Within evGW@r2SCAN, Ga2ZrF8 (C2/m) is found to have a calculated smallest direct gap of 8.347 eV.
Within HSE06, YAgTe2 (C2/m) is found to have a calculated smallest direct gap of 1.752 eV.
Within HSE06, Ni2YB2 (Fddd) (+1% uniaxial strain parallel to [001]) is found to have an atomic volume of 12 Å³/atom.
Al6Si5 (R-3c) (+1% uniaxial strain along [0001]) was studied in HSE06, where its atomic volume equals 19 Å³/atom.